Simulation summary

Within r²SCAN+rVV10, a free-standing (101) slab of polar orthorhombic (Pca21) HfO2 with 8 cation layers (polar axis c, with 1 × (NH2⁻ added on the positive face and H⁺ added on the negative face) per 36 Å² cell) (remark: not checked against measurements; sensitive to the arrangement of H) is found to have a vacuum level offset ΔE_vac (positive polar face minus negative polar face) of 0.35 eV and a ΔIP vs. bare film (bulk VBM reference, mean of both surfaces) of -0.45 eV.
a free-standing (001) slab of polar orthorhombic (Pca21) Hf0.5Zr0.5O2 with 3 cation layers (polar axis c, Hf and Zr in alternate planes, with 1 × (OH⁻ added on the positive face and H⁺ added on the negative face) per 26 Å² cell) was studied in r²SCAN on r²SCAN+rVV10 geometries (remark: not checked against measurements; sensitive to the arrangement of H), where its vacuum level offset ΔE_vac (positive polar face minus negative polar face) equals -0.29 eV.
Within r²SCAN+rVV10, a free-standing (101) slab of polar orthorhombic (Pca21) ZrO2 with 8 cation layers (polar axis c, with 1 H2O taken up on each face per 37 Å² cell) (remark: not checked against measurements; it may have no barrier to the lower form; sensitive to the arrangement of H; only metastable) is found to have a vacuum level offset ΔE_vac (positive polar face minus negative polar face) of -2.02 eV and a ΔIP vs. bare film (bulk VBM reference, mean of both surfaces) of 0.29 eV.
an unsupported (0001) nanosheet of 4 cation layers taken from the wurtzite polymorph of GaN (P6_3mc) (2×2 cell, with 3 × (OH⁻ added on the positive face and H⁺ added on the negative face) per 35 Å² cell) was studied in r²SCAN on r²SCAN+rVV10 geometries (remark: not checked against measurements; sensitive to the arrangement of H), where its vacuum level offset ΔE_vac (positive polar face minus negative polar face) equals 0.70 eV.